PbZn5Te6 (P3m1); SevenNet-0 (machine-learned potential); bulk modulus 38 GPa
indium monoxide (Immm, orthorhombic); DFT-PBEsol; bulk modulus 92 GPa
Ru5Sn2Si (I4/mmm, tetragonal); PET-OMat-S (machine-learned potential) (remark: doubtful: it relaxed to a cell whose proportions differ from the given one's by over 8%); bulk modulus 201 GPa
bismuth selenoiodide (P21/m, monoclinic); DFT (LDA) (remark: doubtful: it relaxed to a cell whose proportions differ from the given one's by over 8%); bulk modulus 26 GPa
Sr2Zn2InGa5 (C2, monoclinic); DFT-r2SCAN; bulk modulus 55 GPa
Sr2ZnH6 (P-3m1); SevenNet-0 (machine-learned potential); bulk modulus 38 GPa
RhPt5Cu4 (P4/mmm, tetragonal); PET-OMat-S (machine-learned potential); bulk modulus 194 GPa
CoAgNi6 (P2/m, monoclinic); EAM (force field); bulk modulus 143 GPa